First-principles data

r2SCAN meta-GGA gives layered hexagonal (held flat) GaN with Sr on 4.17% of the cation sites and Sn on 4.17% of the cation sites (stress-free, one quasi-random Ga44Sr2Sn2N48 cell) (remark: not checked against measurements) a lattice parameter a of 3.355 Å and a cell length c of 4.789 Å.
r2SCAN+rVV10 predicts that the 180° domain wall on (11-20) in wurtzite Zn0.833Be0.167O (the armchair inversion boundary, one random arrangement of 240 sites) has a lattice parameter a of a single domain of 3.132 Å and a c (single domain) of 5.058 Å.